First-principles data

m-hafnium oxide, S–C defect pair (SO–CO), charge +1, spin 1/2, on the O site with 3 Hf at a mean 2.08 Å and the O site with 3 Hf at a mean 2.08 Å, about C1 symmetry, nucleus: O with 3 Hf at 2.04 to 2.14 Å, 2.77 Å from the atom with the most spin / DD-PBE0 on HSE06 geometries / ¹⁷O A_iso -9.06 MHz / ¹⁷O dipolar hyperfine coupling T (A∥ = a_iso + 2T) -3.26 MHz / nuclear quadrupole coupling constant of ¹⁷O 0.79 MHz / Voronoi atomic spin population ρ 0.022 electrons